Simulation summary

crystal & space group & case & method & compression modulus [GPa] \\
\hline
AlFeNi2 & Fm-3m & - & r2SCAN & 182 \\
NiLaCaN2 & Cmcm & spin-paired calculation & r2SCAN & 101 \\
RuNbSi & P-62m & - & r2SCAN & 246 \\
Rh2CuO6 & Pnnm & spin-paired calculation & r2SCAN & 192 \\
Al2VO8P & C2 & - & r2SCAN+U & 8 \\
BaSi2O2N2 & Cmc21 & - & r2SCAN+rVV10 & 110 \\
Fe2ZrP2 & I4/mmm & spin-paired calculation & r2SCAN & 221 \\
PtO & P42/mmc & - & r2SCAN & 211 \\
PdK2F6 & P-3m1 & - & r2SCAN & 33 \\
WLi2O4-IV & C2/c & - & r2SCAN+rVV10 & 85 \\
AlCuTaH & P4/nmm & - & r2SCAN & 171 \\
K6Si2O7 & P21/c & - & r2SCAN+rVV10 & 51 \\